{"formula": "RuO(chd) adsorbed on Ru(10-15)", "case": "chd: 1,3-cyclohexadiene", "xc": "r2SCAN+rVV10//rev-vdW-DF2", "remark": "the same calculation in rev-vdW-DF2 missed its lab check", "ΔE_f [Ru(s), CH₄(g), H₂O(g), H₂(g) reference] [eV]": 4.01}